DFT results

formula	system	method	remark	result
amorphous-phase GeS<sub>2</sub>	reaction Ge-S + NH3 → Ge-NH2 + H-S of one molecule with one Ge-S bond, at one 2.21 Å bond picked as typical, with the attacked Ge bonded to 4 S, and the leaving S to 2 Ge at an angle of 99° to the bond	rev-vdW-DF2 on r2SCAN+rVV10 geometries	barely checked against measurements; a learned potential made the glass; probably about 0.2 eV too low, to judge by coupled cluster on molecules	transition-state energy (relative to the free gas and the empty glass) 0.98 eV; activation barrier (from the molecule's lowest state beside the bond) 1.61 eV
bixbyite Y<sub>2</sub>O<sub>3</sub>(111) ALD starting surface with 3.1 bridging hydroxyls (OH) per nm²	reaction O-H* + WF6 → O-WF5* + HF (first ligand exchange), 1.94 nm² cell	RPBE//r2SCAN+rVV10	r2SCAN+rVV10 missed its lab check on barriers; a higher saddle may lie on the way; other bonds change too	transition-state energy (relative to the separated reactants) 0.17 eV; reverse barrier (from the adsorbed products) 1.67 eV
Si<sub>28</sub>B<sub>24</sub>N<sub>54</sub>C<sub>8</sub>H<sub>10</sub> model of amorphous SiBCN with 8 at.% hydrogen	reaction B-N + CH3OH → B-OCH3 + H-N of one molecule with one B-N bond, at one 1.46 Å bond picked for a low transition state, with the attacked B bonded to 2 N and 1 C, and the leaving N to 1 B and 2 Si at angles of 109° and 114° to the bond	PBE0-D3(BJ) on r2SCAN+rVV10 geometries	barely checked against measurements; the glass is a bond-switching model; this glass's gap and easiest reactions may be those of defects; probably about 0.2 eV too low, to judge by coupled cluster on molecules; the attacked bond doesn't fully break	transition-state energy (relative to the free gas and the empty glass) -0.04 eV; activation barrier (from the molecule's lowest state beside the bond) 0.71 eV
amorphous-phase Si<sub>2</sub>N<sub>2</sub>O	reaction Si-N + CH3OH → Si-OCH3 + H-N of one molecule with one Si-N bond, at one 1.74 Å bond picked for a low product, with the attacked Si bonded to 1 O and 3 N, and the leaving N to 3 Si at angles of 115° and 121° to the bond	r2SCAN+rVV10	barely checked against measurements; a learned potential made the glass; probably about 0.2 eV too low, to judge by coupled cluster on molecules; the attacked bond doesn't fully break	transition-state energy (relative to the free gas and the empty glass) 1.57 eV
amorphous silicon oxycarbide with 9% C and no H (modelled as Si42C10O64)	reaction Si-C + HCl → Si-Cl + H-C of one molecule with one Si-C bond, at one 1.88 Å bond picked for a low product, with the attacked Si bonded to 3 O and 1 C, and the leaving C to 4 Si at angles of 108°, 110° and 128° to the bond	PBE0-D3(BJ) on r2SCAN+rVV10 geometries	barely checked against measurements; the glass is a bond-switching model; other bonds change too; probably about 0.2 eV too low, to judge by coupled cluster on molecules; the highest of 2 saddles	transition-state energy (relative to the free gas and the empty glass) 2.90 eV; activation barrier (from the molecule's lowest state beside the bond) 3.34 eV
amorphous GeSe	reaction Ge-Se + H2 → Ge-H + H-Se of one molecule with one Ge-Se bond, at one 2.4 Å bond picked for a low product, with the attacked Ge bonded to 4 Se, and the leaving Se to 2 Ge at an angle of 94° to the bond	PBE0-D3(BJ) on r2SCAN+rVV10 geometries	barely checked against measurements; a learned potential made the glass; probably about 0.2 eV too low, to judge by coupled cluster on molecules	transition-state energy (relative to the free gas and the empty glass) 1.84 eV; activation barrier (from the molecule's lowest state beside the bond) 1.75 eV
amorphous-phase Ta<sub>2</sub>O<sub>5</sub>	reaction Ta-O + H2S → Ta-SH + H-O of one molecule with one Ta-O bond, at one 1.94 Å bond picked for a low product, with the attacked Ta bonded to 6 O, and the leaving O to 2 Ta at an angle of 133° to the bond	rev-vdW-DF2 on r2SCAN+rVV10 geometries	barely checked against measurements; a learned potential made the glass; other bonds change too; probably about 0.2 eV too low, to judge by coupled cluster on molecules; the search is unsure in glasses with a metal; the attacked bond doesn't fully break; a higher saddle may lie on the way	transition-state energy (relative to the free gas and the empty glass) 3.51 eV
amorphous SiC:H dielectric whose H atomic fraction is 42% (represented by Si<sub>40</sub>C<sub>44</sub>H<sub>60</sub>)	reaction Si-H + CH3OH → Si-OCH3 + H2 of one molecule with one Si-H bond, at one 1.48 Å bond picked as typical, with the attacked Si bonded to 1 H, 1 C and 2 Si, and the leaving H to 1 Si	r2SCAN+rVV10	barely checked against measurements; the glass is a bond-switching model; probably about 0.2 eV too low, to judge by coupled cluster on molecules	transition-state energy (relative to the free gas and the empty glass) 2.56 eV; activation barrier (from the molecule's lowest state beside the bond) 2.50 eV
Si<sub>40</sub>O<sub>40</sub>N<sub>18</sub>C<sub>10</sub>H<sub>14</sub> model of amorphous SiOCN with 11 at.% hydrogen	reaction Si-O + HCl → Si-Cl + H-O of one molecule with one Si-O bond, at one 1.62 Å bond picked as typical, with the attacked Si bonded to 3 O and 1 N, and the leaving O to 2 Si at an angle of 120° to the bond	PBE0-D3(BJ) on r2SCAN+rVV10 geometries	barely checked against measurements; the glass is a bond-switching model; probably about 0.2 eV too low, to judge by coupled cluster on molecules; the attacked bond doesn't fully break; a higher saddle may lie on the way	transition-state energy (relative to the free gas and the empty glass) 1.80 eV; activation barrier (from the molecule's lowest state beside the bond) 2.02 eV
amorphous Si<sub>3</sub>N<sub>4</sub> surface terminated with 4.3 NH<sub>2</sub> and 4.3 NH per nm²	etch step (*N)3SiF + HCl(g) → (*N)2SiClF + *NH (HCl breaking the Si-N back bond), at the Si that starts bonded to F at 1.60, N at 1.73, N at 1.76 and N at 1.78 Å, whose 1.73 Å bond breaks, 1.16 nm² cell	HSE06-D3(BJ)//r2SCAN+rVV10	r2SCAN+rVV10 missed its lab check on barriers; a higher saddle may lie on the way; a lower path may exist; its edge-sharing tetrahedra may be unusually reactive; one patch of a glass that a learned potential made; one site of one small amorphous model; the surface is metastable, as it has a lower form	transition-state energy (relative to the separated reactants) 0.55 eV
amorphous SiO<sub>2</sub> with 4.1×10¹⁴ F atoms/cm²	etch step (*O)SiF3 + Cl(g) → *O• + SiClF3(g) (Cl• breaking the last Si-O back bond, from the Si side; once the site has reacted with 2 HF), at a site where one Si atom starts bonded to F at 1.56, F at 1.57, F at 1.57, O at 1.60 Å, 1.45 nm² cell	HSE06-D3(BJ)//r2SCAN+rVV10	this method missed its lab check on barriers; one patch of a glass that a learned potential made; one site of one small amorphous model; semilocal DFT tends to lower or remove radicals' barriers; the surface is metastable, as it has a lower form; without the halogen atom's spin-orbit coupling	transition-state energy (relative to the separated reactants) 1.35 eV
(2×1) Si(100) with F on every dimer atom, one each	etch step Br(g) → Br (on its neighbour Si), with the surface's Si-Si parted (the first reaction of Br• near the Si-Si dimer bond of (*Si)2(*SiF)SiF), 1.18 nm² cell	r2SCAN+rVV10	this method missed its lab check on barriers; a barrierless path may exist; a lower path may exist; another bond may react more easily; its electronic state is in doubt; other bonds change too; semilocal DFT tends to lower or remove radicals' barriers; the etchant has already bound at the start; the path was followed in a higher electronic state; the saddle may be that of another motion; without the halogen atom's spin-orbit coupling	transition-state energy (relative to the separated reactants) -1.05 eV
amorphous-phase MgSiO<sub>3</sub>	reaction Mg-O + H2 → Mg-H + H-O of one molecule with one Mg-O bond, lowest found in a search over such bonds	PBE0-D3(BJ) on r2SCAN+rVV10 geometries	barely checked against measurements; a learned potential made the glass; probably about 0.2 eV too low, to judge by coupled cluster on molecules; the search is unsure in glasses with a metal; includes a lasting rearrangement of the glass; a higher saddle may lie on the way	transition-state energy (relative to the free gas and the empty glass) 1.06 eV
amorphous-phase ZrO<sub>2</sub>	reaction Zr-O + H2S → Zr-SH + H-O of one molecule with one Zr-O bond, at one 1.96 Å bond picked for a low product, with the attacked Zr bonded to 6 O, and the leaving O to 2 Zr at an angle of 146° to the bond	rev-vdW-DF2 on r2SCAN+rVV10 geometries	barely checked against measurements; a learned potential made the glass; other bonds change too; probably about 0.2 eV too low, to judge by coupled cluster on molecules; the search is unsure in glasses with a metal	transition-state energy (relative to the free gas and the empty glass) 1.41 eV; activation barrier (from the molecule's lowest state beside the bond) 0.52 eV
bare Cu(100)	reaction CoCp(CO)2 → Co(C5H5)(CO)* + CO* (dissociative adsorption), 1.01 nm² cell	rev-vdW-DF2//r2SCAN+rVV10	r2SCAN+rVV10 missed its lab check on barriers; a higher saddle may lie on the way; a structure isn't fully relaxed	transition-state energy (relative to the separated reactants) -0.99 eV; reverse barrier 0.41 eV
clean rutile TiO<sub>2</sub>(110) surface	ligand transfer O* + MoF6 → O-MoF5* + F*, which hands F to a top Ti atom (originally bonded to 5 O), 1.15 nm² cell	r2SCAN+rVV10	not checked against measurements; a barrierless path may exist; sensitive to the slab's thickness	transition-state energy (relative to the separated reactants) -0.40 eV; reverse barrier 1.39 eV
amorphous-phase La<sub>2</sub>Si<sub>2</sub>O<sub>7</sub>	reaction La-O + NH3 → La-NH2 + H-O of one molecule with one La-O bond, at one 2.68 Å bond picked as typical, with the attacked La bonded to 7 O, and the leaving O to 1 Si and 3 La at angles of 88°, 102° and 105° to the bond	rev-vdW-DF2 on r2SCAN+rVV10 geometries	barely checked against measurements; a learned potential made the glass; other bonds change too; probably about 0.2 eV too low, to judge by coupled cluster on molecules; the search is unsure in glasses with a metal; includes a lasting rearrangement of the glass; a higher saddle may lie on the way	transition-state energy (relative to the free gas and the empty glass) 1.85 eV
amorphous-phase ZnSnO<sub>3</sub>	reaction Zn-O + NH3 → Zn-NH2 + H-O of one molecule with one Zn-O bond, at one 1.96 Å bond picked for a low product, with the attacked Zn bonded to 4 O, and the leaving O to 3 Zn and 1 Sn at angles of 98°, 109° and 148° to the bond	PBE0-D3(BJ) on r2SCAN+rVV10 geometries	barely checked against measurements; a learned potential made the glass; other bonds change too; probably about 0.2 eV too low, to judge by coupled cluster on molecules; the search is unsure in glasses with a metal; the attacked bond doesn't fully break; includes a lasting rearrangement of the glass	transition-state energy (relative to the free gas and the empty glass) 1.62 eV
pristine Ir(111) surface	reaction Ru(EtCp)2 → Ru(EtCp)* + EtCp* (dissociative adsorption), 1.02 nm² cell	rev-vdW-DF2//r2SCAN+rVV10	r2SCAN+rVV10 missed its lab check on barriers; a higher saddle may lie on the way; crowded by its periodic images	transition-state energy (relative to the separated reactants) -0.51 eV; reverse barrier 2.25 eV
amorphous-phase Zr<sub>2</sub>Al<sub>2</sub>O<sub>7</sub>	reaction Zr-O + NH3 → Zr-NH2 + H-O of one molecule with one Zr-O bond, at one 2.17 Å bond picked for a low transition state, with the attacked Zr bonded to 7 O, and the leaving O to 1 Al and 2 Zr at angles of 99° and 138° to the bond	r2SCAN+rVV10	barely checked against measurements; a learned potential made the glass; probably about 0.2 eV too low, to judge by coupled cluster on molecules; the search is unsure in glasses with a metal; the attacked bond doesn't fully break	transition-state energy (relative to the free gas and the empty glass) 1.03 eV; activation barrier (from the molecule's lowest state beside the bond) 1.27 eV
porous organosilicate glass (SiCOH) with two methyl groups to three Si (modelled as Si27C18O45H54)	reaction Si-CH3 + CH3OH → Si-OCH3 + CH4 of one molecule with one Si-CH3 bond, at one 1.83 Å bond picked as typical, with the attacked Si bonded to 3 O and 1 C, and the leaving C to 3 H and 1 Si at angles of 110°, 110° and 112° to the bond	r2SCAN on r2SCAN+rVV10 geometries	barely checked against measurements; the glass is a bond-switching model; probably about 0.2 eV too low, to judge by coupled cluster on molecules	transition-state energy (relative to the free gas and the empty glass) 1.81 eV; activation barrier (from the molecule's lowest state beside the bond) 2.11 eV
non-crystalline SiOₓ of composition x = 1.5 (Si<sub>44</sub>O<sub>66</sub> cell)	reaction Si-O + NH3 → Si-NH2 + H-O of one molecule with one Si-O bond, at one 1.63 Å bond picked for a low transition state, with the attacked Si bonded to 3 O and 1 Si, and the leaving O to 2 Si at an angle of 157° to the bond	rev-vdW-DF2 on r2SCAN+rVV10 geometries	barely checked against measurements; the glass is a bond-switching model; probably about 0.2 eV too low, to judge by coupled cluster on molecules; the highest of 2 saddles; a higher saddle may lie on the way	transition-state energy (relative to the free gas and the empty glass) 0.84 eV; activation barrier (from the molecule's lowest state beside the bond) 1.11 eV
amorphous-phase Si<sub>4</sub>O<sub>5</sub>N<sub>2</sub>	reaction Si-N + HCl → Si-Cl + H-N of one molecule with one Si-N bond, at one 1.73 Å bond picked as typical, with the attacked Si bonded to 2 O and 2 N, and the leaving N to 3 Si at angles of 107° and 129° to the bond	PBE0-D3(BJ) on r2SCAN+rVV10 geometries	barely checked against measurements; a learned potential made the glass; probably about 0.2 eV too low, to judge by coupled cluster on molecules; the attacked bond doesn't fully break	transition-state energy (relative to the free gas and the empty glass) 1.35 eV; activation barrier (from the molecule's lowest state beside the bond) 1.81 eV